rev-vdW-DF2 predicts that an interstitial H atom beneath the Ru(0001) surface (weakest-bound of 9 H_ads per cell (15.7 nm⁻²) taken to its lowest-energy H_sub site ≤ 2.15 Å deep, the rest remaining H_ads) (remark: this method missed its lab check on pure metals) has an energy with respect to surface-adsorbed H of 0.89 eV. rev-vdW-DF2 predicts that an interstitial H atom beneath the Pt(111) surface (weakest-bound of 7 H_ads per cell (14.8 nm⁻²) taken to its lowest-energy H_sub site ≤ 2.15 Å deep, the rest remaining H_ads) (remark: this method missed its lab check on pure metals) has an energy with respect to surface-adsorbed H of 0.65 eV. RPBE on rescaled rev-vdW-DF2 geometries gives H absorbed interstitially just beneath the CoSi(100) surface with Co/Si termination (most favorable subsurface site in the 2.15–4.3 Å depth range for the most weakly adsorbed atom at a coverage of 10.3 H atoms per nm² (8 per supercell), the rest left on the surface) (remark: the same calculation in rev-vdW-DF2 missed its lab check on pure metals; metastable, as a structure with two adatoms bonded lies lower; reference state: metastable, as a structure with two adatoms bonded lies lower) an energy with respect to surface-adsorbed H of 1.05 eV. RPBE on rescaled rev-vdW-DF2 geometries gives an interstitial H atom beneath the tetragonal MoSi2(112) surface with Si termination (most favorable subsurface site in the 2.15–4.3 Å depth range for the most weakly adsorbed atom at a coverage of 9.7 H atoms per nm² (8 per supercell), the rest left on the surface) (remark: the same calculation in rev-vdW-DF2 missed its lab check on pure metals) an energy with respect to surface-adsorbed H of 1.20 eV. rev-vdW-DF2 predicts that an interstitial H atom beneath the Cu(111) surface (most favorable subsurface site in the 2.15–4.3 Å depth range for the most weakly adsorbed atom at a coverage of 15.8 H atoms per nm² (8 per supercell), the rest left on the surface) (remark: this method missed its lab check on pure metals) has an energy with respect to surface-adsorbed H of 0.39 eV. BEEF-vdW on rescaled rev-vdW-DF2 geometries predicts that interstitial H in the subsurface of Al-terminated RuAl(100) (most favorable subsurface site in the 2.15–4.3 Å depth range for the most weakly adsorbed atom at a coverage of 9.8 H atoms per nm² (7 per supercell), the rest left on the surface) (remark: the same calculation in rev-vdW-DF2 missed its lab check on pure metals) has an energy with respect to surface-adsorbed H of 0.76 eV. RPBE on rescaled rev-vdW-DF2 geometries gives subsurface interstitial H under the Ir(100) surface (1.7 H atoms/nm², most stable site up to 2.15 Å deep) (remark: the same calculation in rev-vdW-DF2 missed its lab check on pure metals; the real surface reconstructs, unlike this one; reference state: not fully relaxed) an energy with respect to surface-adsorbed H of 1.68 eV. rev-vdW-DF2 predicts that an interstitial H atom beneath the Mo(110) surface (weakest-bound of 8 H_ads per cell (14.3 nm⁻²) taken to its lowest-energy H_sub site ≤ 2.15 Å deep, the rest remaining H_ads) (remark: this method missed its lab check on pure metals) has an energy with respect to surface-adsorbed H of 1.05 eV. rev-vdW-DF2 gives an interstitial H atom beneath the Rh(111) surface (weakest-bound of 8 H_ads per cell (14.2 nm⁻²) taken to its lowest-energy H_sub site ≤ 2.15 Å deep, the rest remaining H_ads) (remark: this method missed its lab check on pure metals) an energy with respect to surface-adsorbed H of 0.68 eV. BEEF-vdW on rescaled rev-vdW-DF2 geometries gives H absorbed interstitially just beneath the NiSi(111) surface with Ni/Si termination (axes b < a < c, the most weakly bound atom of an adsorbed layer of 10.4 H atoms/nm² (8 per cell), with the others left on the surface, most stable site 2.15 to 4.3 Å deep) (remark: the same calculation in rev-vdW-DF2 missed its lab check on pure metals; reference state: metastable, as a structure with two adatoms bonded lies lower) an energy with respect to surface-adsorbed H of 0.99 eV. r2SCAN+rVV10 on rescaled rev-vdW-DF2 geometries predicts that an interstitial H atom beneath the tetragonal WSi2(112) surface with Si termination (weakest-bound of 8 H_ads per cell (9.7 nm⁻²) taken to its lowest-energy H_sub site ≤ 2.15 Å deep, the rest remaining H_ads) (remark: the same calculation in rev-vdW-DF2 missed its lab check on pure metals) has an energy with respect to surface-adsorbed H of 1.28 eV. BEEF-vdW on rescaled rev-vdW-DF2 geometries predicts that subsurface interstitial H under the Al/Sc-terminated Al3Sc(111) surface (the most weakly bound atom of an adsorbed layer of 10.3 H atoms/nm² (9 per cell), with the others left on the surface, most stable site 2.15 to 4.3 Å deep) (remark: the same calculation in rev-vdW-DF2 missed its lab check on pure metals) has an energy with respect to surface-adsorbed H of 0.76 eV.